Computed values

* amorphous InGaZnO4, Zn atom (bonded to 4 O; 4.00 Å from the defect) at an O vacancy (charge 0; the missing O was bonded to 1 In, 1 Ga and 2 Zn; nearest metals In at 1.7 Å, Zn at 1.9 Å, Zn at 2.1 Å, Ga at 2.6 Å and In at 3.3 Å): r²SCAN (remark: such values missed their lab check; a learned potential made the glass) ⁶⁷Zn quadrupole coupling C_Q (eQV_zz/h) 16.1 MHz, asymmetry parameter η of the electric field gradient tensor 0.33